DFT results

* rhombohedral ZrNCl (zirconium nitride chloride) (R-3m, no. 166), -4.5% biaxial strain parallel to (0001): r2SCAN+D3(BJ) conduction-band effective mass 0.70 m₀
* wurtzite aluminum antimonide, -1.5% biaxial strain parallel to (0001): GLLB-SC conduction-band effective mass 0.31 m₀ [experimental value: unstrained AlSb (F-43m): electron mass 0.3 m_e (optical)]
* monoclinic In2GaAl3N6 (Cm, no. 8): PBE+D3 conduction-band effective mass 0.21 m₀
* Ba2YTaF12 (C222): DFT-LDA (remark: doubtful) conduction-band effective mass 5.55 m₀
* monoclinic ZrO2 (P21/c): AM05 conduction-band effective mass 1.32 m₀
* tetragonal ordered Sr0.5Ca0.5S (P4/mmm, no. 123): r2SCAN meta-GGA (remark: doubtful) conduction-band effective mass 0.43 m₀
* β-germanium nitride: DFT-LDA conduction-band effective mass 0.26 m₀
* tetragonal KLaSn2O6 (P4/mmm, no. 123): DFT (PBE) conduction-band effective mass 0.20 m₀
* monoclinic Sc4InAl2GaN8 (P2/m, no. 10), uniaxial strain ε = +1% along [010]: DFT (PBEsol) conduction-band effective mass 0.27 m₀
* rhombohedral MgCdSSe (R3m, no. 160), uniaxial strain ε = +1.5% along [11-20]: DFT (PBEsol) conduction-band effective mass 0.15 m₀
* rhombohedral MgZnSn2O6 (R3, no. 146), +0.75% biaxial strain parallel to (0001): DFT (PBE) conduction-band effective mass 0.23 m₀
* rhombohedral YAgF4 (R-3m, no. 166): DFT (PBE) conduction-band effective mass 0.62 m₀
* rhombohedral InGa3AlP5 (R3m, no. 160), +0.75% biaxial strain parallel to (0001): r2SCAN meta-GGA conduction-band effective mass 0.19 m₀
* orthorhombic InB2N3 (Cmc2_1, no. 36): DFT (PBE) (remark: doubtful) conduction-band effective mass 1.10 m₀
* orthorhombic TlBiI4 (Cmmm, no. 65): DFT (PBEsol) conduction-band effective mass 0.29 m₀
* rhombohedral KNaNb2O6 (potassium sodium niobate) (R3m, no. 160): DFT (PBEsol) conduction-band effective mass 0.65 m₀